compound, system, functional, remark, isotropic ⁶⁷Zn hyperfine coupling [MHz], principal ⁶⁷Zn hyperfine value (smallest in size) [MHz], principal ⁶⁷Zn hyperfine value (middle in size) [MHz], principal ⁶⁷Zn hyperfine value (largest in size) [MHz]
amorphous InGaZnO4 (cooled at 270 K/ps), "Zn atom (neighbours O at 1.96, 2.03, 2.05 and 2.07 Å; H at 1.74 Å; nearest metal Zn at 2.74 Å; 1.74 Å from the defect) at interstitial H (charge 0; as H on metal; nearest metals Zn at 1.7 Å, In at 2.1 Å, Ga at 2.7 Å, Zn at 2.8 Å and Ga at 3.0 Å)", r²SCAN, a learned potential made the glass; the structure isn't a minimum in HSE06; the isotropic part lacks core polarization; this form is never the stable one in HSE06, -26.4, -10.0, -31.3, -37.9
amorphous GaZnO_x (Ga/Zn = 1/5), "Zn atom (neighbours O at 1.94, 1.94 and 2.02 Å; nearest metal Zn at 2.72 Å; 1.81 Å from the defect) with the most spin in its sphere at an O vacancy (charge +1; the missing O was bonded to 4 Zn; nearest metals Zn at 1.8 Å, Zn at 2.0 Å, Zn at 2.2 Å, Zn at 2.7 Å and Zn at 3.6 Å)", HSE06 on r²SCAN geometries, not checked against measurements; a learned potential made the glass; the isotropic part lacks core polarization; this form is never the stable one in HSE06, 224, 212, 215, 244
amorphous GaZnO_x (Ga/Zn = 1/1), "Zn atom (neighbours O at 1.92, 1.98, 1.99 and 2.05 Å; H at 1.79 Å; nearest metal Ga at 2.96 Å; 1.79 Å from the defect) at interstitial H (charge 0; as H on metal; nearest metals Zn at 1.8 Å, Zn at 1.9 Å, Zn at 2.2 Å, Zn at 2.6 Å and Zn at 2.8 Å)", r²SCAN, a learned potential made the glass; the structure isn't a minimum in HSE06; the isotropic part lacks core polarization; this form is never the stable one in HSE06, -41.1, -23.6, -41.5, -58.3